Cu7Ga (P2/m, No. 10)
functional: DFT (PBE)
density: 8.611 g/cm³
mean distance to the nearest neighbour: 2.573 Å
lattice constant a: 4.469 Å
lattice constant b: 2.616 Å
lattice constant c: 8.627 Å
β of the conventional cell: 100.4 °

Cu2GaVSe4 (I-4, No. 82)
functional: DFT (PBEsol)
density: 5.471 g/cm³
mean distance to the nearest neighbour: 2.394 Å
lattice constant a: 5.538 Å
lattice constant c: 11.15 Å
mean distance from the V site to its 4 nearest neighbours: 2.413 Å

MoZrN2 (Pnnm, No. 58)
functional: DFT (PBE)
density: 8.001 g/cm³
mean distance to the nearest neighbour: 2.240 Å
lattice constant a: 5.110 Å
lattice constant b: 5.797 Å
lattice constant c: 3.016 Å
mean distance from the Zr site to its 6 nearest neighbours: 2.255 Å

Ti2CuNiAl8 (P4/mmm, No. 123)
functional: DFT (PBEsol)
density: 3.338 g/cm³
mean distance to the nearest neighbour: 2.596 Å
lattice constant a: 6.312 Å
lattice constant c: 5.418 Å
mean distance from the Ti site to its 10 nearest neighbours: 2.630 Å